Simulation summary

r2SCAN run on monoclinic ThB₂O₅ in C2/c, No. 15 finished: elastic constant (C44) = 13.7 GPa, elastic constant (C55) = 93.7 GPa, elastic constant (C66) = 17.6 GPa, elastic constant (C15) = -31.0 GPa, elastic constant (C25) = -8.7 GPa, elastic constant (C35) = 19.3 GPa
r2SCAN+rVV10 run on triclinic C₁₃H₈BrClFNO in P-1, No. 2 finished: elastic constant (C44) = 7.2 GPa, elastic constant (C55) = 10.1 GPa, elastic constant (C66) = 5.7 GPa, elastic constant (C14) = -2.3 GPa, elastic constant (C15) = 4.2 GPa, elastic constant (C16) = -1.4 GPa